Computed values

Al4C3(0001)/TiO2(110) [P4_2/mnm] heterostructure by r2SCAN+rVV10 with HSE06 band edges => band offset VBM(Al4C3) − VBM(TiO2) 2.51 eV, band offset CBM(Al4C3) − CBM(TiO2) 1.28 eV